Computed values

With harmonic transition-state theory on r2SCAN+rVV10//rev-vdW-DF2, we obtain for the decomposition of surface-bound CH$_{3}$OH to surface-bound CH$_{3}$O and H on Ru(10-15) with 5.9 coadsorbed C$_{2}$H$_{5}$ per nm² (supercell area of 1.35 nm²) (remark: the same calculation in rev-vdW-DF2 missed its lab check on clean surfaces' barriers; the layer has a lower arrangement that the search missed; the search may have missed a lower arrangement of the layer; any barrier to entering the layer is left out) a common logarithm of the reaction probability per surface collision from the gas phase at 300 °C, layer blocking not included of -2.5.